C14H30CoN2O16 (P-1, #2) / HSE06 hybrid DFT / theoretical band-gap energy 3.97 eV
Ba6Co25S27 (P-1, #2) / r2SCAN meta-GGA / theoretical band-gap energy 0.12 eV
C17H13NOS2 (P-1, #2) / r2SCAN+rVV10 / theoretical band-gap energy 1.90 eV
Cu2(OH)3Cl (C2/m, #12) / HSE06 hybrid DFT / theoretical band-gap energy 3.19 eV